Computed values

With optB88-vdW//rev-vdW-DF2, we obtain for the formation of CO* and an adsorbed hydrogen atom from HCO* on silicon-terminated C49-type TiSi2(021) (Miller indices for a < c < b) (remark: the same calculation in rev-vdW-DF2 missed its lab check) an activation barrier from the adsorbed reactant of 0.96 eV.